LaZrCo2Ge2 (P-3m1, no. 164) by r2SCAN meta-GGA -> energy of formation -0.62 eV/atom
LaCd2SnGe (I4mm, no. 107) by DFT-LDA -> energy of formation -0.37 eV/atom
ordered SrPb2Sb1.5As0.5 (Cm, no. 8) by r2SCAN meta-GGA -> energy of formation -0.60 eV/atom
Mn3AuN (Pm-3m, no. 221) by DFT (PBEsol) (remark: not the ground state) -> energy of formation -0.23 eV/atom
MgTiGa6 (P4/mmm, no. 123) by optB86b-vdW -> energy of formation -0.19 eV/atom
ordered Cd0.125Zn0.875S0.875Se0.125 (P3m1, no. 156) by PET-OMAD-S (machine-learned potential) -> energy of formation -0.77 eV/atom
Y5Ge (C2/m, no. 12) by PET-OMat-S (machine-learned potential) (remark: doubtful) -> energy of formation -0.16 eV/atom
LaCuGa2Al4 (P4/mmm, no. 123) by optB86b-vdW -> energy of formation -0.42 eV/atom
LaScV2O8 (I-4m2, no. 119) by r2SCAN meta-GGA -> energy of formation -3.19 eV/atom
Sn3PO4F3 (R3, no. 146) by SevenNet-0 (machine-learned potential) -> energy of formation -2.06 eV/atom
TaPtCuAl (F-43m, no. 216) by MS2 (remark: doubtful: it includes the strain energy of another functional's geometry) -> energy of formation -0.42 eV/atom
K2NaInBr4 (P2/m, no. 10) by r2SCAN meta-GGA -> energy of formation -1.69 eV/atom